Computed values

Cd5SSeTe3 [Cm], (010) surface, 4.4 Å film
functional: HISS
electron affinity (EA): 3.25 eV

monoclinic SnZrHf2S8 [Pm], two-dimensional structure, 1 monolayer
functional: HSE03
electron affinity (EA): 5.49 eV

monoclinic PdGeSe4 [P2/m], two-dimensional structure, 2-layer slab
functional: MS-B86bl
electron affinity (EA): 5.20 eV

tetragonal AlIn2NAs2 [I-4m2], (100)-oriented surface, thickness t = 7.9 Å
functional: r2SCAN+D3(BJ)
electron affinity (EA): 4.65 eV

CuNiSbS3 [P212121], (010) surface, 7.4 Å film
functional: HSE
electron affinity (EA): 4.66 eV

cubic PbNiTh [F-43m], (110)-oriented surface, thickness t = 9.3 Å
functional: r2SCAN+rVV10
electron affinity (EA): 3.40 eV

Sr2CdO3 [Immm], (001) surface, 10.4 Å film
functional: sX-LDA
electron affinity (EA): 1.47 eV

SrO4Cl2, two-dimensional structure
functional: GGA-PBEsol
electron affinity (EA): 2.00 eV